Computed values

r2SCAN run on FrTlCl3 (110) surface (Fm-3m), 15.6 Å thick film finished: electron affinity χ = 4.83 eV
HISS run on Bi3InTe6 (110) surface (Cmc21), 9.6 Å thick film finished: electron affinity χ = 4.43 eV
r2SCAN+D3(BJ) run on TiMo2S5Se (Cm), atomically thin sheet, thickness of 2 layers (remark: doubtful) finished: electron affinity χ = 5.97 eV
HSE06+D3(BJ) run on Ag2TeCl6 (R-3), sheet, 1 layer finished: electron affinity χ = 4.33 eV
LDA run on yttrium fluoride (0001) surface (P-3c1), 10.4 Å thick film finished: electron affinity χ = 1.92 eV
PBEsol run on AgZnGaS3 (Cm), (010) surface, 5.7 Å film finished: electron affinity χ = 4.20 eV
r2SCAN run on AgZn2AlSe4 (100) surface (I-42m), 11.5 Å thick film finished: electron affinity χ = 4.52 eV
r2SCAN+rVV10 run on pyroxene-type iron metagermanate (001) surface, 5.0 Å thick film finished: electron affinity χ = 4.05 eV
TASK run on SrAl2Te4 (100) surface (I422), 8.2 Å thick film finished: electron affinity χ = 2.54 eV
r2SCAN+D3(BJ) run on Mg2Cd3S3Te2 (R3m), (11-20) surface, 6.4 Å film finished: electron affinity χ = 3.55 eV
r2SCAN run on WTiO4 (001) surface (P21), 5.1 Å thick film finished: electron affinity χ = 5.73 eV
HISS run on boron monoselenide (R3m), atomically thin sheet, 1L nanosheet finished: electron affinity χ = 2.55 eV
r2SCAN run on RuAsSe (100) surface (P21), 11.2 Å thick film finished: electron affinity χ = 5.00 eV
HSE06 run on Rb2NaRhF6 (110) surface (Fm-3m), 12.0 Å thick film finished: electron affinity χ = 2.55 eV
HSE06 run on GdVO3 (Pnma), (100) surface, 11.2 Å film (remark: not the ground state; doubtful) finished: electron affinity χ = 2.30 eV
r2SCAN run on ScCuO2, film, in (11-20) orientation,, ≈10 Å thick, Sc → In substitution at the outermost Sc sites finished: electron affinity χ = 3.31 eV
optB86b-vdW run on In2AlAs2Sb (Cm), (010) surface, 10.8 Å film finished: electron affinity χ = 4.13 eV
HISS+SOC run on ScTe4 (P4/mcc), (101) surface, 9.7 Å film finished: electron affinity χ = 4.79 eV
LDA run on AuGaSe2 (P42/m), (101) surface, 17.6 Å film finished: electron affinity χ = 4.18 eV
PBEsol run on Ca2AuO2Br (11-20) surface (R-3m), 3.8 Å thick film finished: electron affinity χ = 1.85 eV
PBEsol run on SnGe3 (110) surface (Pmm2), H-capped slab of thickness 3.5 Å finished: electron affinity χ = 3.18 eV
PBEsol run on CdHg4S2Se3 (100) surface (Imm2), 6.4 Å thick film finished: electron affinity χ = 4.58 eV
v2-sregTM run on vanadium diselenide (Cmce), atomically thin sheet, 1L nanosheet finished: electron affinity χ = 5.36 eV
HSE06 run on KNa4I5 (100) surface (I4/mmm), 9.3 Å thick film finished: electron affinity χ = 1.99 eV
HSE06 run on LaCuO3 (Pbcm), (010) surface, 6.3 Å film finished: electron affinity χ = 3.57 eV
r2SCAN run on Ag2HgI4 (I-42m), (101) surface, 5.7 Å film finished: electron affinity χ = 3.87 eV
r2SCAN run on SrCdAsI (R-3m), atomically thin sheet, thickness of 2 layers finished: electron affinity χ = 4.63 eV
optB88-vdW run on BaI4 (100) surface (P-1), 23.0 Å thick film finished: electron affinity χ = 4.35 eV
HISS run on Al6PAs5 (100) surface (C2), 12.0 Å thick film finished: electron affinity χ = 4.18 eV
r2SCAN run on PtSe (101) surface (P42/m), 9.6 Å thick film finished: electron affinity χ = 5.06 eV
optPBE-vdW run on Pb3S2Se (100) surface (Immm), 8.4 Å thick film finished: electron affinity χ = 3.55 eV
r2SCAN+D3(BJ)-ATM run on Ba5Bi2O2 (010) surface (C2/m), 8.3 Å thick film finished: electron affinity χ = 2.19 eV